Simulation summary

In3AlSbAs3 (R3m) / PET-OMat-S (machine-learned potential) / elastic modulus C44: 22.87 GPa / Poisson's ratio (Hill): 0.272 / hardness (Vickers, empirical estimate): 3.933 GPa / isotropic aggregate VP: 4.077 km/s / polycrystalline shear wave velocity: 2.281 km/s / Debye temperature from elastic constants: 243.9 K
Al3NAs2 (I-4m2) / PET-OMat-S (machine-learned potential) / average volume per atom: 18.2 Å³ per atom
weberite-type Y3TaO7 (C2221) / DFT-HSE06 / computed band gap: 5.23 eV
CdHgSe2 (P-4m2), at 8 GPa / r2SCANh / computed band gap: 0.81 eV